DFT results

Q: What does r²SCAN give for oxygen vacancy near the a-SiO$_{2}$/a-InGaZnO$_{4}$ interface (1.2 Å from interface 2 in a-InGaZnO$_{4}$, coordinated by 3 In) (remark: one site in one model; one charge is only metastable; the glass itself may hold the carrier; an unsure charge correction; the same calculation in HSE06 missed its lab check)?
A: The transition level above valence band of amorphous InGaZnO4 (0/-1) is 2.47 eV.

Q: What does PBE0-D3(BJ)//ωB97X-D3(BJ) give for gaseous SnFI2 (name: fluorodiiodotin) (remark: not checked against measurements; probably a little low, as the bonds to iodine come out too short)?
A: The vertical electron affinity is 3.14 eV and the anion vertical detachment energy is 4.01 eV.

Task: estimate the r²SCAN result for an O atom (bonded to 1 In and 3 Ga; 2.89 Å from the defect) at interstitial H (charge -1; as a hydroxyl; nearest metals Ga at 2.4 Å, In at 2.5 Å, Ga at 2.6 Å, In at 2.6 Å and In at 2.7 Å) in amorphous In-Ga oxide (In:Ga = 2:1) (remark: such values missed their lab check; a learned potential made the glass; metals trap two of the electrons, and in HSE06 such forms are almost never as stable as charge +1).
Answer: quadrupole coupling C_Q of ¹⁷O 2.58 MHz and field-gradient asymmetry η 0.87

Task: estimate the scalar-relativistic CCSD(T) result for an isolated pair of neutral O and V atoms (lowest electronic state found, relative to the separate atoms) (remark: not checked against measurements).
Answer: interaction energy (0.4 Å apart) 801.8 eV, interaction energy (0.45 Å apart) 586.7 eV, interaction energy (0.5 Å apart) 426.9 eV, interaction energy (0.6 Å apart) 224.2 eV, interaction energy (0.7 Å apart) 118.1 eV and interaction energy (0.8 Å apart) 63.46 eV

Task: estimate the r²SCAN result for an O atom (neighbours In at 2.06 Å (which has 5 O), In at 2.08 Å (5 O), In at 2.11 Å (5 O); 2.65 Å from the defect) at interstitial H (charge 0; as H on metal; nearest metals In at 2.1 Å, In at 2.7 Å, In at 2.8 Å, Zn at 3.0 Å and In at 3.4 Å) in amorphous InGaZnO4 of low density (5.53 g/cm³) (remark: a learned potential made the glass; this form is never the stable one in HSE06).
Answer: isotropic ¹⁷O hyperfine coupling -3.3 MHz, principal ¹⁷O hyperfine value (smallest in size) 1.5 MHz, principal ¹⁷O hyperfine value (middle in size) 1.5 MHz and principal ¹⁷O hyperfine value (largest in size) -13.0 MHz

Q: What does HSE06 give for hydrogen interstitial near the heterointerface of an amorphous Al$_{2}$O$_{3}$ film on amorphous InGaZnO$_{4}$ (distance to interface 1 = 1.7 Å, in a-InGaZnO$_{4}$, CN(O) = 1 at q = +1, CN(Ga) = 1 and CN(In) = 1 at q = -1) (remark: one site in one model; its depth differs with its charge)?
A: The net spin moment (charge state -1) is 0.00 μB, the length of the H atom's shortest bond, to In (charge state -1) is 1.711 Å and the intrinsic atomic orbital (IAO) charge of the H atom (charge state -1) is -0.18 e.

Q: What does HISS give for interstitially incorporated O close to where an amorphous Al$_{2}$O$_{3}$ film meets bixbyite-phase In$_{2}$O$_{3}$(001) (d = 1.9 Å from interface 2 into a-Al$_{2}$O$_{3}$, first shell: 2 Al / 1 In (charge +2), 4 Al (charge -2)) (remark: one site in one model; the glass itself may hold the carrier; the defect moves or rebonds away from this site; its depth differs with its charge; a lower state of another sort isn't counted; the same calculation in HSE06 missed its lab check)?
A: The transition level above valence band of bixbyite In2O3 (+2/+1) is 0.87 eV.

Task: estimate the rev-vdW-DF2 result for the reaction CoCp(CO)2* + H* → Co(CO)2* + CpH* on Co/Si-terminated CoSi2(110) (remark: this method missed its lab check; the saddle is only one stage's, and another may be higher; DFT didn't follow the whole path).
Answer: activation barrier from the separately adsorbed reactants 0.77 eV

Task: estimate the harmonic transition-state theory on optB88-vdW//rev-vdW-DF2 result for the reaction cyclo[C(CH2CH3)CH2CHCHCHCH]* → PhEt* + H* on Ru(10-11) (PhEt: ethylbenzene) (remark: the same calculation in rev-vdW-DF2 missed its lab check on barriers).
Answer: log10 of the forward rate constant in s⁻¹ (200 °C) 10.5, log10 of the forward rate constant in s⁻¹ (300 °C) 11.0, log10 of the forward rate constant in s⁻¹ (400 °C) 11.4 and log10 of the backward rate constant in s⁻¹ (300 °C, per site at unit coverages) 4.0

Q: What does GGA-PBEsol give for the band of the antisymmetric C-H stretch of CH3 bonded to Si (6 modes per cell) at the reacting site after the step O-H* + SiMe3(NMe2) → O-SiMe3* + HNMe2 on 2×1-reconstructed (100) face of germanium with each row consisting of identically oriented OH–Ge–Ge–H dimers (1.3 nm² supercell) (remark: not checked against measurements; the product may have lower forms; rough, from few k-points)?
A: The infrared intensity (per cell, summed over both in-plane directions) is 24 km/mol.

Task: estimate the r2SCAN+rVV10 result for TaCl5 adsorbed on amorphous Al2O3 with 7.2 F per nm² (coverage 0.90 per nm², intact) (remark: one small patch, and a learned potential made the glass; the surface is metastable, as it has a lower form; a bond of the surface opens).
Answer: net Bader charge on the adsorbate -0.35 e and vacuum level shift on adsorption -0.08 eV

Task: estimate the r2SCAN ΔSCF on r2SCAN+rVV10 geometries result for a surface Zn atom (bonded to 3 O, and to O of the adsorbate; 1.4 Å below the adsorbate-free surface's top heavy atom) beside the adsorbed product of the step OH* + CF3COOH → O2CCF3* + H2O on hydroxylated wurtzite ZnO(0001) with a bridging OH density of 5.6 × 10¹⁴ cm⁻² (0.92 nm⁻² coverage) (remark: its lab check passed, but had no case like this; the slab has an unscreened polarization field; the product may have lower forms).
Answer: final-state (screening) part of the Zn 2p3/2 shift (relative to the substrate's own line) 0.16 eV